Crystal  Space group  System  Theory  Remark  Result
substitutional Si on an Hf site near the amorphous HfO2/amorphous In3GaZn2O8 interface  -  6.2 Å into the amorphous HfO2 from interface 1, at a site bonded to 6 O, Fermi level at the VBM of amorphous In3GaZn2O8, against Si and hcp Hf  r2SCAN  one site in one model; not checked against measurements  formation energy of the 0 charge state 3.08 eV
wurtzite GaN  P63mc  Ge on Ga's site next to interstitial F, charge +1, spin 1/2, about C1 symmetry, nucleus: F with 1 Ga at 1.87 Å, part of the defect, 2.15 Å from the atom with the most spin  r2SCAN on HSE06 geometries  this charge is never the stable one  spin-up minus spin-down electron count in the atom's Voronoi cell 0.071 electrons
reaction chd* → cyclo[CH2CHCHCHCHCH]* + H* on Al/Ru-terminated RuAl(110)  -  chd: 1,3-cyclohexadiene  optB88-vdW//rev-vdW-DF2  not checked against measurements  ΔE_r (each adsorbed species calculated separately) -0.38 eV
CNH on η2-CuAl(001) with mixed Al/Cu termination (cell axes ordered b < c < a)  -  -  RPBE//rev-vdW-DF2  the same calculation in rev-vdW-DF2 missed its lab check  ΔE_form with CH4, NH3 and H2 gases as the energy reference 2.96 eV
diamond (carbon)  -  pair made of an O substitutional and a Mg substitutional, charge 0, spin 1, about Cs symmetry  DD-PBE0 on HSE06 geometries  such values missed their lab check; the ground state is unsure; not corrected for spin contamination  electron spin dipole-dipole part of the fine-structure parameter D -2854 MHz; spin-spin ZFS parameter abs(E_SS) 239 MHz
IGZO (InGaZnO4)  P2/m  pair made of a Si-on-Ga substitution and a Li-on-Zn substitution, with its cations ordered, net spin 1 μB at charge +1 and 0 μB at charge 0  HISS  such barriers missed their lab check, and real ones can be far lower  classical electron capture barrier at charge +1 from the configuration coordinate diagram 0.57 eV
wurtzite Zn0.67Mg0.33O with Li on 4.17% of the cation sites and compensating vacancies on 2.08% of the O sites  -  stress-free, one quasi-random Zn30Mg16Li2O47 cell, uniform polarization reversal through the layered hexagonal structure  r2SCAN+rVV10  -  mean anion displacement relative to the cations 1.171 Å; path-averaged dynamical charge of the anion -2.00 e
α-cristobalite SiO2(101) with 4.9 single silanols per nm²  -  band of the Ge-O stretch of OH bonded to Ge (mixed with the Ge-O stretch of O bonded to Ge and Hf; the higher in wavenumber of 2 such; one mode per cell) at the reacting site after the step Ge-O-H* + Hf(NMe2)4 → Ge-O-Hf(NMe2)3* + HNMe2 (earlier: GeCl4 binds at O-H and loses Cl as HCl, then H2O replaces the grafted group's Cl with OH, releasing HCl (three times)), 1.6 nm² cell  rev-vdW-DF2  the product may have lower forms  average bond length for the stretching mode 1.754 Å
amorphous GaZnO_x (Ga/Zn = 5/1)  -  Zn atom (bonded to 6 O; to 5 O without the defect; 3.52 Å from the defect) at interstitial H (charge -1; as a hydroxyl; nearest metals Ga at 2.3 Å, Ga at 2.6 Å, Ga at 2.7 Å, Zn at 3.0 Å and Ga at 3.2 Å)  r2SCAN  such values missed their lab check; a learned potential made the glass; metals trap two of the electrons; includes a lasting rearrangement of the glass  electric quadrupole interaction constant C_Q(⁶⁷Zn) -32.0 MHz; quadrupolar asymmetry 0.11
ditantalum nitride (Ta2N)  P-31m  migration of the C interstitial, at rest C takes a site of N and pushes that atom out, at the highest saddle for diffusion within the (001) plane, C next to 4 Ta  r2SCAN  -  closest C-Ta contact 1.95 Å; distance from C to the nearest ideal Ta lattice site 1.51 Å; C jump distance 1.52 Å
diamond-cubic germanium  -  Cr substitutional, at the measured lattice, charge 0, spin 1, about Td symmetry, nucleus: Ge with 4 Ge at 2.44 to 2.45 Å, 4.01 Å from the atom with the most spin, mean of 12 alike  HSE06  may be spin-contaminated  spin-up minus spin-down electron count in the atom's Voronoi cell -0.018 electrons; atomic s spin population ρ_s (PAW sphere) 0.001 electrons; spin-up minus spin-down p occupation in the atom's PAW sphere -0.008 electrons; N_d↑ − N_d↓ in the atom's PAW sphere -0.002 electrons
ferroelectric orthorhombic hafnium dioxide  -  pair made of a Sr-on-Hf substitution and a Sc-on-Hf substitution, in its lowest form at each charge  r2SCAN  not checked against measurements  lowest principal value of the force dipole tensor at defect charge q = -1, Fermi level at the top of the valence band (positive when it dilates the crystal) 13.9 eV; elastic dipole P_mid (intermediate eigenvalue, positive for outward expansion of the crystal), charge -1, E_F = VBM 19.5 eV; maximum principal elastic dipole, charge -1, E_F − E_VBM = 0 (positive for expansion) 24.6 eV
decomposition of adsorbed SiF2N(CH3)2 to adsorbed N(CH3)2 and adsorbed SiF2 on Si/Ti-terminated Ti5Si3(0001)  -  -  rev-vdW-DF2  not checked against measurements; the program warned about an electronic state  ΔE_r (each adsorbed species calculated separately) -0.09 eV
α-Al2O3  R-3c  Hf on Al's site next to a vacancy of Al, charge -1, spin 1/2, about C1 symmetry, nucleus: O with 3 Al at 1.87 to 1.99 Å, with the most spin  DD-PBE0 on HSE06 geometries  -  isotropic hyperfine interaction with the oxygen-17 nucleus -60.1 MHz; anisotropic ¹⁷O hyperfine coupling constant b (A∥ = a + 2b) -130 MHz; oxygen-17 quadrupole coupling constant (QCC) -13.9 MHz; spin-up minus spin-down electron count in the atom's Voronoi cell 0.844 electrons
intermetallic Cu3Sn  Pmmn  (0 0 1) facet, D0a structure, axes b < c < a, 19.1 Å slab, relaxed in the 1×1 cell, cut between atomic planes 1.51 Å apart, with Sn outermost on both sides, for the Cu atom 0.97 Å below the outermost atom  r2SCAN  -  vertical shift from the bulk lattice site (positive towards the vacuum) 0.03 Å; in-plane displacement from the bulk position 0.01 Å; q_Bader -0.10 e; closest Cu–Cu separation 2.563 Å
Al2O3/4H-SiC(0001)  -  O atom (bonded to 3 Al at 1.76 to 1.89 Å; 3.9 Å from the defect's centre; 4.3 Å into the amorphous Al2O3 from the interface at the C face (000-1) of 4H-SiC) at an O vacancy (charge 0; 2.1 Å into the amorphous Al2O3 from the interface at the C face (000-1) of 4H-SiC) in a stack  HSE06 ΔSCF  atoms' shifts narrowly missed their lab check; one small model of the interface  oxygen 1s binding energy minus its average over the interior of the amorphous Al2O3 lacking the defect -0.71 eV
amorphous Ga-Zn oxide (Ga:Zn = 1:2)  -  Zn atom (bonded to 4 O; to 5 O without the defect; 2.21 Å from the defect) at an O vacancy (charge 0; the missing O was bonded to 1 Ga and 3 Zn; nearest metals Ga at 1.4 Å, Zn at 1.6 Å, Zn at 2.2 Å, Zn at 2.3 Å and Zn at 3.2 Å)  r2SCAN  not checked against measurements; a learned potential made the glass; with the core hole its sign may differ  Zn 1s BE shift (initial state only) vs. mean Zn BE of the defect-free film 0.27 eV; initial-state chemical shift of the Zn 1s XPS binding energy from the same atom's defect-free value 0.63 eV
pristine (110) surface of rutile GeO2  -  ordered monolayer of the sulfonic acid C6H6O3S (R-SO3H → RSO3* + H*, R = phenyl, H* on a surface anion), 3.74 molecules per nm², 2 per cell  BEEF-vdW on rev-vdW-DF2 geometries  not checked against measurements; sensitive to the slab's thickness  average reaction energy per adsorbate (uncoated surface and gas as reference, negative = favourable) -1.64 eV
disilicon dinitride oxide (Si2N2O)  Cmc2_1  Ni-on-Si substitution, charge 0, spin 2, about C1 symmetry, nucleus: N with 2 Si at 1.69 Å and 1 Ni at 1.85 Å, 1.85 Å from the atom with the most spin  HSE06  -  isotropic part of the nitrogen-14 hyperfine tensor 10.1 MHz; nitrogen-14 anisotropic hyperfine parameter (A∥ − a)/2 -1.87 MHz; ¹⁴N NQCC -1.18 MHz; η_EFG 0.20; spin-up minus spin-down electron count in the atom's Voronoi cell 0.277 electrons; atomic s spin population ρ_s (PAW sphere) 0.016 electrons
Si-doped InN (P63mc, 2.78% of In sites substituted, 8.9×10²⁰ cm⁻³)  -  periodic array of neutral dopants, at the undoped r2SCAN lattice, no spin-orbit coupling  HSE06 on r2SCAN geometries  not checked against measurements  band velocity at the Fermi surface normalized to the undoped band's (corrected for the dopant array's band folding) 1; Fermi-surface spectral weight of the unfolded band 95 %; Si character of the band at the Fermi surface 0.7 %; band weight on replaced host atom (undoped, at FS) 1.1 %
2H-aluminum nitride  -  pair made of a vacancy on the Al sublattice and a Mg-on-Al substitution, net spin 2 μB at charge -2 and 1 μB at charge -3  HSE06  the pair isn't bound at some charges  (2-/3-) triple acceptor level above the valence band 2.88 eV; (2-/3-) triple acceptor level below the conduction band 2.71 eV
cation-codoped polar orthorhombic ZrO2 containing Sc (6.25% of cation sites) and W (3.12% of cation sites)  -  stress-free, one quasi-random Zr29Sc2WO64 cell, uniform polarization reversal through the tetragonal structure  r2SCAN+rVV10  not checked against measurements  polarization switching barrier 37.6 meV per formula unit; ΔE(reversed − initial), same dopant site occupancy -1.1 meV per formula unit; spontaneous polarization P_s (half the switched charge along c) 53.3 μC cm⁻²
O_i point defect near the interface of a-Al2O3 on a-SiO2  -  0.9 Å into the amorphous Al2O3 from interface 2, bonded to 4 Al at charge +2, bonded to 4 Al at charge -2  TASK  one site in one model; one charge is only metastable; the glass itself may hold the carrier; the defect moves or rebonds away from this site; not converged with the cell's size; the same calculation in HSE06 missed its lab check  +1/0 CTL referenced to the VBM of amorphous Al2O3 -0.65 eV
bare Si(100), with buckled dimers (p(2×2))  -  Cl atom (bonded to Mo) of intact adsorbed MoO2Cl2, coverage 0.85 per nm²  r2SCAN on r2SCAN+rVV10 geometries  at best metastable, as a reacted form is lower; less sure, as electrons probably drifted into a level that the hole pulls down  Bader charge on Cl in the core-hole state, including the charge of the hole 0.10 e; increase in the adsorbate's Bader electron population with the core hole (an overestimate of the charge transfer) 0.50
zinc-blende boron nitride  -  La-on-B substitution, charge +2, no free-carrier scattering, 1e20 defects/cm³  HSE06 (partly with r2SCAN force constants) + T-matrix and Boltzmann transport  the same calculation in r2SCAN missed its lab check on dopants that give free carriers; the defect's scattering is probably a little low; from a small supercell, whose images affect the defect strongly  k_L (T = 200 K) 330 W/m-K; k_L (T = 400 K) 246 W/m-K; k_L (T = 600 K) 222 W/m-K
amorphous In-Ga oxide (In:Ga = 2:1)  -  O atom (of a hydroxyl; neighbours Ga at 2.09 Å (which has 6 O), In at 2.14 Å (4 O), In at 2.26 Å (6 O); H at 0.990 Å; 0.99 Å from the defect) at two interstitial H from a split H2 (charge 0; as one H on metal and a hydroxyl; the metals nearest to either H are In at 1.8 Å, Ga at 2.6 Å, In at 2.7 Å, In at 2.7 Å and In at 2.8 Å)  LAK on r2SCAN geometries  such values missed their lab check; a learned potential made the glass  NQCC C_Q for ¹⁷O -4.71 MHz; quadrupolar asymmetry 0.20
pristine Cu(110)  -  band of the antisymmetric C-H stretch of CH3 bonded to N (4 modes per cell) at the reacting site after the step SiMe3(NMe2) → SiMe3* + NMe2*, 1.1 nm² cell  rev-vdW-DF2  such values missed their lab check in r2SCAN+rVV10; the product may have lower forms  intensity-weighted harmonic frequency ΣI_iω_i/ΣI_i 2934 1/cm
Nb diffusion along the Σ11 symmetric tilt grain boundary of fcc Rh with boundary plane (113) and tilt axis [1-10]  -  -  RPBE  the same calculation in r2SCAN missed its lab check  segregation energy from the Rh lattice interior, most stable bulk site as reference (negative = stable segregation) -0.04 eV
amorphous In-Ga-Zn-O (In:Ga:Zn = 1:1:4)  -  O atom (of a hydroxyl; neighbours Ga at 1.92 Å (which has 5 O), Zn at 2.00 Å (4 O), In at 2.35 Å (6 O); H at 1.008 Å; 1.01 Å from the defect) at interstitial H (charge +1; as a hydroxyl; nearest metals Zn at 2.4 Å, Ga at 2.4 Å, Zn at 2.6 Å, In at 2.7 Å and Ga at 2.8 Å), 1 eV broadening, energy scale calibrated to ZnO's measured peak  r2SCAN with a full core hole  such values missed their lab check; a learned potential made the glass; includes a lasting rearrangement of the glass  O K-edge absorption onset at a cross section of 0.25 Mb 534.03 eV; intensity-weighted mean energy of the O K-edge absorption (528–548 eV) 539.62 eV; E_peak (O K-edge XAS, peak 1 of 3) 535.7 eV; O K-edge absorption peak energy (2nd of 3 peaks) 539.4 eV; energy of the 3rd of 3 peaks in the O K-edge XAS spectrum 546.7 eV
SrZrO3 perovskite (1 Zr_Sr + 1 Sr vacancy per 8 f.u.)  -  lowest arrangement found, stress-free, space group Pmm2, pseudocubic axes a ≤ b ≤ c  PBEsol  the same calculation in PBEsol on the r2SCAN+rVV10 structure missed its lab check  optical dielectric constant along the a axis 4.74; high-frequency dielectric constant along b 4.63; c-axis electronic dielectric constant 4.66
beta-gallia  -  pair made of a Li-on-Ga substitution and a F-on-O substitution, charge +1, spin 1, on the Ga site with 4 O at a mean 1.84 Å and the O site with 3 Ga at a mean 1.91 Å, about Cs symmetry, nucleus: O with 3 Ga at 1.85 to 2.00 Å, 2.48 Å from the atom with the most spin, mean of 2 alike  DD-PBE0 on HSE06 geometries  -  isotropic hyperfine interaction with the oxygen-17 nucleus -18.3 MHz; anisotropic ¹⁷O hyperfine coupling constant b (A∥ = a + 2b) -11.9 MHz; oxygen-17 quadrupole coupling constant (QCC) 3.30 MHz; spin-up minus spin-down electron count in the atom's Voronoi cell 0.134 electrons
Si-substituted InN (P63mc, In-site dopant fraction 6.25%, dopant concentration 2.0×10²¹ cm⁻³)  -  periodic array of neutral dopants, at the undoped r2SCAN lattice, no spin-orbit coupling  HSE06 on r2SCAN geometries  not checked against measurements  Fermi energy measured from the bottom of the conduction band for rigid filling of the undoped host bands with as many electrons 2.099 eV; electronic density of states at E_F from the undoped band structure, rigidly filled with the same number of conduction electrons 2.7e+21 per eV per cm³